DFT results

AlGaS3 (R3c, #161) by r²SCAN (remark: without LO-TO splitting) => maximum zone-center phonon frequency (no LO-TO splitting) 394 cm⁻¹
ordered SbTeI0.75Cl0.25 (Cm, #8) by GW (G0W0 from r²SCAN) => calculated direct gap Eg,dir 1.177 eV
In6Ir (P4/mmm, #123) by PET-OMAD-S (machine-learned potential) => lowest optical phonon frequency at Γ (imaginary shown as negative) 37.01 cm⁻¹
AlCd2AgSe4 (I-42m, #121) by HSE (remark: without LO-TO splitting) => maximum zone-center phonon frequency (no LO-TO splitting) 349 cm⁻¹
ordered Hf0.5Ti2.5Fe2Ni (I4/mmm, #139) by PET-OMat-S (machine-learned potential) => enthalpy of formation -0.37 eV per atom
SbPO4 (Cmcm) by r²SCAN (remark: doubtful) => harmonic mean of the directional hole effective masses 0.654 m₀
BaB2GeO6 (R-3, #148), under uniaxial strain of +0.75% in the [0001] direction by GGA-PBEsol (remark: without LO-TO splitting) => maximum zone-center phonon frequency (no LO-TO splitting) 1222 cm⁻¹
SnVZr (I4/mmm, #139) by r²SCAN+SOC => calculated VBM–CBM gap 0.00 eV